1. Rb2TbScTe4 (P2/m), F on Te's site, site 2m at 0.24 0 0.7, in the growth that favours it most: r2SCAN+rVV10 with HSE06 band edges defect formation energy ΔH_D,q (q = +1, E_F = E_V) -0.29 eV, defect formation energy ΔH_D,q (q = 0, E_F = E_V) 1.37 eV
2. tetragonal BaAu2O4 (barium gold oxide) (I41/a), H interstitial (H_i), equilibrated with the crystal's decomposition phases: r2SCAN with HSE06 band edges (remark: further charges may be stable) defect formation energy ΔH_D,q (q = +1, E_F = E_V) -0.07 eV, defect formation energy ΔH_D,q (q = 0, E_F = E_V) 2.13 eV, defect formation energy ΔH_D,q (q = -1, E_F = E_V) 4.14 eV
3. monoclinic Ba2GaGeN (P21/m), vacancy on the Ge sublattice (V_Ge), at the defect's most favorable μ limit: r2SCAN+rVV10 with HSE06 band edges (remark: further charges may be stable) defect formation energy ΔH_D,q (q = +3, E_F = E_V) 0.97 eV, defect formation energy ΔH_D,q (q = +2, E_F = E_V) 0.37 eV, defect formation energy ΔH_D,q (q = +1, E_F = E_V) 0.71 eV, defect formation energy ΔH_D,q (q = 0, E_F = E_V) 1.08 eV
4. Be2SnGeAs4 (I-4), Al on Sn's site, in the growth that favours it most: r2SCAN with HSE06 band edges defect formation energy ΔH_D,q (q = 0, E_F = E_V) 0.41 eV, defect formation energy ΔH_D,q (q = -1, E_F = E_V) 0.44 eV
5. tetragonal Sn3O4 (tin oxide) (P42/mbc), vacancy on the O sublattice (V_O), 8g position, fractional coordinates 0.33, 0.83, 0.25, growth environment where the defect forms most readily: r2SCAN with HSE06 band edges defect formation energy ΔH_D,q (q = +2, E_F = E_V) 0.17 eV, defect formation energy ΔH_D,q (q = +1, E_F = E_V) 0.70 eV, defect formation energy ΔH_D,q (q = 0, E_F = E_V) 1.37 eV, defect formation energy ΔH_D,q (q = -1, E_F = E_V) 3.36 eV, defect formation energy ΔH_D,q (q = -2, E_F = E_V) 5.62 eV
6. monoclinic C12H6Li2O4 (P21/c), vacancy on the H sublattice (V_H), Wyckoff 4e, x = 0.5, y = 0.05, z = 0.17, equilibrated with the competing phases the compound would decompose into: r2SCAN+rVV10 with HSE06 band edges (remark: further charges may be stable) defect formation energy ΔH_D,q (q = +1, E_F = E_V) 1.58 eV, defect formation energy ΔH_D,q (q = 0, E_F = E_V) 2.17 eV
7. Na5Pr4Si4O16F (I-4), P on Si's site, in the growth that favours it most: r2SCAN with HSE06 band edges defect formation energy ΔH_D,q (q = +1, E_F = E_V) -3.62 eV, defect formation energy ΔH_D,q (q = -1, E_F = E_V) 6.86 eV
8. hexagonal Na3As (sodium arsenide) (P63/mmc), Ca-for-Na substitution (Ca_Na), defect at 4f (1/3, 2/3, 0.58), optimal synthesis conditions for its formation: r2SCAN with HSE06 band edges (remark: further charges may be stable) defect formation energy ΔH_D,q (q = +1, E_F = E_V) -0.74 eV, defect formation energy ΔH_D,q (q = 0, E_F = E_V) -0.01 eV